Simulation summary

Compound; Space group; Case; Theory; Remark; Result
In₂Al₄PSb₅; P1; neutral P-on-Al antisite defect (P_Al) (site 1 of 4), relative to the pure elements, supercell of 24 atoms; HSE06; doubtful: it includes the strain energy of another functional's geometry; formation energy 2.26 eV
Hg2SO4; P2/c; neutral S vacancy, 28-atom cell, from the pure elements; TPSS; doubtful: it includes the strain energy of another functional's geometry; formation energy 7.66 eV
intermetallic Ti₄Pt₃; R3̄; -; HSE06; -; D(E) averaged from about 0.4 eV below to about 0.4 eV above EF 0.666 states/eV per atom
SnGe₅ (tin germanide); Cmc2₁; -; PBEsol; -; calculated band-gap energy 0.00 eV
BaGd₂PdO₅ (barium gadolinium palladium oxide); P4/mbm; -; PBEsol; -; largest on-site spin moment 6.832 Bohr magnetons
(1 0 0) intermetallic Ni₂InSn₂ surface; Pmmn; 8.8 Å thick layer; HSE06; -; calculated band-gap energy 0.00 eV
intermetallic Sr₂CaZn₉; C2/m; -; AM05; -; D(E) averaged from about 0.4 eV below to about 0.4 eV above EF 0.469 states/eV per atom
(1 0 0) ordered In₀.₈Al₀.₂N surface; I4̄m2; 5.1 Å thick layer; r²SCAN; doubtful: the cells may differ in a second way, such as a distortion that only some of them made, so their differences needn't come from the stated change; conduction band minimum below the vacuum level 4.56 eV
SrPb2F6; Immm; neutral Sr interstitial, 36-atom cell, from the pure elements; rSCAN; doubtful: it includes the strain energy of another functional's geometry; formation energy -1.12 eV
AuI (gold iodide); C2/m; two-dimensional structure, number of layers: 1; LDA; -; IP 4.96 eV
SnSe₃ (tin selenide); P2₁/m; (1 0 0) facet, 11.2 Å thick layer; LDA; doubtful: it includes the strain energy of another functional's geometry; surface formation energy 0.27 J/m²
HgSnSe (mercury tin selenide); Cmme; neutral vacant Sn site (Vac_Sn), simulation box of 24 atoms; rev-vdW-DF2; -; D(E) averaged from about 0.4 eV below to about 0.4 eV above EF 0.306 states/eV per atom